ScAuGa (C2/m)
functional: DFT-PBEsol
ΔE_f: -0.76 eV/atom

CuNCO (Cm)
functional: DFT-HSE06
remark: doubtful: it includes the strain energy of another functional's geometry
ΔE_f: -0.28 eV/atom

Ag4Ga3 (I4mm)
functional: DFT-PBEsol
ΔE_f: 0.01 eV/atom

BiBr6InRb2 (Fm-3m)
functional: PET-OMat-S (machine-learned potential)
ΔE_f: -1.27 eV/atom

BeCuHgTe3 (Imm2)
functional: PET-OMat-S (machine-learned potential)
ΔE_f: -0.15 eV/atom

Ga4InLiSe8 (P-42m)
functional: DFT-HSE06
remark: doubtful: it includes the strain energy of another functional's geometry
ΔE_f: -0.78 eV/atom

KGaPbS4 (I-4)
functional: vdW-DF-cx
remark: doubtful: it includes the strain energy of another functional's geometry
ΔE_f: -0.65 eV/atom

CaCuMg5Zn (C2/c)
functional: DFT-PBEsol
ΔE_f: -0.07 eV/atom

ordered Cd0.75Zn0.25Te0.5Se0.5 (Cm), P1-ordered, unlike-pair fraction 50%
functional: DFT-PBEsol
ΔE_f: -0.47 eV/atom

As4GaIn5Sb2 (P3m1)
functional: SG4
ΔE_f: -0.08 eV/atom

In3Ga2PSb4 (Imm2)
functional: TM
remark: doubtful: it includes the strain energy of another functional's geometry
ΔE_f: -0.04 eV/atom

ordered SrMg0.25Zn0.75 (I4/mmm)
functional: DFT-HSE06
remark: doubtful: it includes the strain energy of another functional's geometry
ΔE_f: -0.10 eV/atom